Nb4Ni3PtSi8 [I-42m]
functional: r²SCAN
density of states within about 0.4 eV of the Fermi level: 0.531 states/eV per atom
energy of mixing from NbNiSi2 and NbPtSi2 in the P4/nmm structure: -3.043 meV/atom

In3Ga2AlN6 [R3], O atom occupying a N lattice site (O_{N}) (site 1 of 4), 8.33% O-doped
functional: HSE06
computed widest gap near the Fermi level: 1.042 eV
computed gap between filled and empty levels: 0.000 eV

Ti5PtZn2 (100) surface [I4/mmm], film thickness 7.6 Å
functional: HISS
computed band gap: 0.0 eV

NaLiRa2Ag2As4 [C222]
functional: PET-MAD-S 1.6 (machine-learned potential)
volume: 25 Å³ per atom

Fe5Al2 [R-3m]
functional: PET-OMat-S (machine-learned potential)
shear modulus (Hill average): 68.62 GPa
Young's modulus (Hill average): 177.0 GPa
elastic constant C11: 279.8 GPa
elastic constant C12: 91.53 GPa
elastic constant C13: 51.91 GPa
elastic constant C33: 310.4 GPa

ZrNb2Te6 [C2/m], sheet, 1-layer-thick film
functional: SevenNet-l3i5 (machine-learned potential)
remark: doubtful: it includes the strain energy of another functional's geometry
energy of formation: -0.6 eV per atom

Ga5Al3Sb8 [Cm]
functional: LDA
remark: doubtful: it includes the strain energy of another functional's geometry
energy of formation: -0.1 eV per atom

TeO2 (tellurium dioxide) [Pmc21]
functional: evGW@r²SCAN
computed band gap: 5.0 eV
experiment: TeO2 (α, P41212): optical gap 3.75 eV

Fe3As [P63/mmc], (0001) surface, 4.2 Å film
functional: r²SCAN
density of states within about 0.2 eV of the Fermi level: 1.040 states/eV per atom
spin polarisation near the Fermi level: -68.45 %
largest spin moment on one atom: 3.018 μB

LuPtP [P-6m2], (11-20) surface, 8.1 Å film
functional: HSE06
computed band gap: 0.0 eV

Rb2CaCdF6 [Fm-3m], Hg atom occupying a Cd lattice site (Hg_{Cd}), sublattice concentration 1/4
functional: r²SCAN
lattice constant a: 8.896 Å
mean distance from the doped site to its 6 nearest neighbours: 2.263 Å
change in volume per atom: 1.104 %

Nb3Co [Pm-3n]
functional: optB88-vdW
density of states within about 0.4 eV of the Fermi level: 1.086 states/eV per atom

KMnSbI6 [P312], neutral I vacancy, 27-atom cell, from the pure elements
functional: LDA
remark: doubtful: it includes the strain energy of another functional's geometry
defect formation energy: 2.5 eV

Ca2NbPt3Ge4 [P-4m2], neutral Pt-on-Ge antisite (Pt_{Ge}) (site 2 of 3), pure-element reservoirs, 30-atom supercell
functional: PBEsol
defect formation energy: 0.7 eV

CdS (cadmium sulphide) [P42/mnm]
functional: GAM
computed band gap: 1.4 eV
experiment: CdS (phase not stated): band gap 2.4 eV (direct, bulk)

H2Cd2O3 [P-3m1]
functional: HSE06+D3
lattice constant a: 3.419 Å
lattice constant c: 7.704 Å
density: 5.852 g/cm³
mean distance to the nearest neighbour: 1.543 Å
mean spacing of the layers: 7.704 Å

CoPd (10-10) surface [P-3m1], film thickness 9.1 Å
functional: r²SCAN
net moment: 1.1 μB per atom

Cu4Cd2Ge2SeSTe6 [Cm]
functional: PBEsol
energy of formation: -0.2 eV per atom

Mg3Sn5O8 [Cmm2]
functional: r²SCAN+rVV10
hole mass (harmonic mean over directions): 0.552 m_e

Cs2ThI6 [Fm-3m]
functional: PET-MAD-S 1.6 (machine-learned potential)
volume: 50 Å³ per atom

KNiIrCl6 [P312]
functional: PBEsol
lattice constant a: 6.102 Å
lattice constant c: 7.013 Å

Hf3S2SeTe3 [R3], sheet, 4 layers
functional: r²SCAN
electron affinity: 4.7 eV

Sc3Zn9Al2 [C2/m], neutral Al monovacancy (V_{Al}), 28-atom host supercell
functional: r²SCAN
mean outward shift of the defect site's first shell of neighbours: -0.073 Å
largest shift of a host atom: 0.381 Å

SrGeF6 (strontium hexafluorogermanate) [Fm-3m], (110) surface plane, film thickness 5.9 Å
functional: PBEsol
electron affinity: 3.0 eV

YNiSi [I41md], neutral Y monovacancy (V_{Y}), 30-atom host supercell
functional: HSE06
density of states within about 0.4 eV of the Fermi level: 0.519 states/eV per atom

Pt2Sn3 [P63/mmc], Cu atom occupying a Pt lattice site (Cu_{Pt}), 8.33% Cu-doped
functional: HSE06
density of states within about 0.4 eV of the Fermi level: 0.246 states/eV per atom

Sc3Cu2Zn [P4/mmm], Pd atom occupying a Cu lattice site (Pd_{Cu}), 12.5% Pd-doped
functional: MS-PBEl
density of states within about 0.4 eV of the Fermi level: 0.698 states/eV per atom

BaPdZnAl [R3m], neutral Pd-on-Zn antisite, 32-atom cell
functional: PBEsol
density of states within about 0.4 eV of the Fermi level: 0.674 states/eV per atom

Ba3Cu2Fe2O5Se2 [I4/mmm], neutral Fe-on-Cu antisite, 28-atom cell
functional: PBEsol
remark: not the ground state
mean outward shift of the defect site's first shell of neighbours: -0.025 Å
largest shift of a host atom: 0.052 Å

Ti2VO6 [P42/mnm], neutral O monovacancy (v_{O}) (site 2 of 2), pure-element reservoirs, 36-atom supercell
functional: HSE06
remark: doubtful: it includes the strain energy of another functional's geometry
defect formation energy: 3.3 eV

ZrTi2N3 [C2/m]
functional: WC
density of states within about 0.4 eV of the Fermi level: 0.399 states/eV per atom

RbMgIrCl6 [P312]
functional: PBEsol
energy of formation: -1.4 eV per atom